DFT results

GFN1-xTB (tight binding) gives Ga3Al2P4Sb (No. 44) ((001)-plane biaxial strain: +3%) an atomic volume of 23.5 Å³ per atom.

GGA-PBEsol gives CdVF6 (Fm-3m) (spins alternating (001) planes) an atomic volume of 16.6 Å³ per atom.

SG4 gives FeRu3Al12 (No. 38) an atomic volume of 16.6 Å³ per atom.

GGA-PBEsol predicts that Ca6W2N6O (R-3) has an atomic volume of 16.0 Å³ per atom.